Li4CrNbTe2O12 (P1) by r2SCAN meta-GGA → total magnetic moment per atom 0.1 Bohr magnetons per atom
CoPt2Cu (Pmmm) by r2SCAN+SOC → magnetocrystalline anisotropy constant 3.09 MJ/m³, magnetic anisotropy ΔE 1.0 meV per magnetic atom, μ₀H_a 13 T, dimensionless magnetic hardness (κ) 3.33, theoretical limit of the magnetic energy product (BH)_max 70 kJ/m³, μ₀M_spin 0.59 T